With GGA-PBE, we obtain for a (100)-oriented GaAlO3 surface (Pmn21, no. 31) (7.7 Å thick film) (remark: doubtful: the cells may differ in a second way, such as a distortion that only some of them made, so their differences needn't come from the stated change) an ionization potential (IP) of 6.62 eV.